3C-silicon carbide, interstitial Mg diffusion, charge state +2
functional: hybrid DFT (HSE06)
remark: this method missed its lab check
E_m (3D): 2.61 eV

GeO2, W migration by the interstitial mechanism, α-quartz, charge +2
functional: DFT (r2SCAN)
remark: r2SCAN's barrier changed by +0.51 eV from the smaller supercell to the larger, so it may not be converged in the cell's size; In r2SCAN a form with the displaced host atom further from the guest, or the host further rearranged, lies up to 0.1 eV below the lowest compact form; this method missed its lab check
diffusion barrier along [0 0 1]: 1.77 eV

rutile titanium dioxide (space group #136), interstitial He diffusion, charge state 0
functional: hybrid DFT (HSE06)
migration energy barrier along the [0 0 1] direction: 0.07 eV

orthorhombic yttrium fluoride, interstitial B diffusion, charge state +3
functional: hybrid DFT (HSE06)
remark: this method missed its lab check
diffusion barrier along [0 1 0]: 1.33 eV

monoclinic zirconia (space group #14), interstitial H diffusion, charge state +1
functional: hybrid DFT (HSE06)
migration energy in the (1 0 0) plane: 0.47 eV

Ge (germanium), interstitial As diffusion, charge state +1
functional: DFT (r2SCAN)
E_m (3D): 0.20 eV

zinc-blende ZnS (space group #216), vacancy-mediated Sn diffusion on the Zn sublattice, charge state 0
functional: DFT (r2SCAN)
E_m (3D): 1.34 eV
energy of the highest saddle point for an impurity jump: 1.19 eV

bixbyite yttrium oxide, interstitial Ti diffusion, charge state +2, unpaired electrons: 2
functional: RPA+ on HSE06's orbitals
remark: this method missed its lab check
E_m (3D): 2.07 eV

zinc-blende CdSe (space group F-43m), Cd migration by the interstitial mechanism, charge: 2, path: the easiest
functional: HSE06 on a learned potential's paths
E_m: 0.55 eV

ordered ferroelectric HZO, interstitial F diffusion, charge state -1
functional: hybrid DFT (HSE06)
remark: this method missed its lab check
diffusion barrier along [0 0 1]: 0.83 eV

tetragonal ZnMgSe2 (space group #115), V_Mg migration, ion charge: 2, path: the easiest
functional: HSE06 on a learned potential's paths
E_m: 0.72 eV

fergusonite gadolinium tantalate (space group #15), V_Gd migration, ion charge: 3, path: the easiest
functional: r2SCAN on a learned potential's paths
E_m: 3.23 eV

GaN (gallium nitride), interstitial Cl diffusion, charge state +1
functional: RPA+ on r2SCAN's orbitals
remark: this method missed its lab check
E_m (3D): 1.13 eV

SiGe (space group F-43m), Ag migration by the interstitial mechanism, ordered zinc-blende, charge +1
functional: hybrid DFT (HSE06)
E_m (3D): 0.46 eV

GaAs (gallium arsenide), vacancy-mediated Sc diffusion on the Ga sublattice, charge state -3
functional: hybrid DFT (HSE06)
E_m (3D): 2.07 eV
energy of the highest saddle point for an impurity jump: 0.43 eV

orthorhombic ZnGa2O4 (zinc gallate) (space group #74), V_Zn migration, ion charge: 2, path: the easiest
functional: r2SCAN on a learned potential's paths
E_m: 0.45 eV

CaF2 (space group Fm-3m), Ti migration by the vacancy mechanism, fluorite-type, on Ca's site, paired with a vacancy of Ca, charge 0
functional: hybrid DFT (HSE06)
E_m (3D): 1.53 eV

bulk 2H-molybdenum disulfide, interstitial Ti diffusion, charge state +2, unpaired electrons: 2
functional: DFT (r2SCAN)
remark: r2SCAN's barrier changed by -0.16 eV from the smaller supercell to the larger, so it may not be converged in the cell's size; this method missed its lab check
diffusion barrier in the (0 0 1) plane: 1.10 eV

Si (silicon), vacancy-mediated As diffusion on the Si sublattice, charge state 0, unpaired electrons: 1
functional: hybrid DFT (HSE06)
E_m (3D): 1.30 eV
energy of the highest saddle point for an impurity jump: 1.30 eV

InP (indium phosphide), interstitial vanadium diffusion, charge state +3, unpaired electrons: 2
functional: hybrid DFT (HSE06)
remark: The program warned of excitonic_instability at the lowest form or on the highest hop, so an electronic state may not be the lowest
E_m (3D): 1.27 eV

β-gallium oxide (space group #12), interstitial Au diffusion, charge state +1
functional: hybrid DFT (HSE06)
migration energy barrier along the [0 1 0] direction: 0.69 eV

orthorhombic disilicon dinitride oxide, interstitial P diffusion, charge state -1
functional: RPA+ on HSE06's orbitals
remark: this method missed its lab check
diffusion barrier along [0 0 1]: 1.28 eV

orthorhombic Bi2Ca2O7 (space group #74), V_Ca migration, ion charge: 2, path: the easiest
functional: r2SCAN on a learned potential's paths
E_m: 1.41 eV

N-niobium pentoxide (space group #12), V_O migration, ion charge: -2, path: the easiest
functional: HSE06 on a learned potential's paths
E_m: 0.80 eV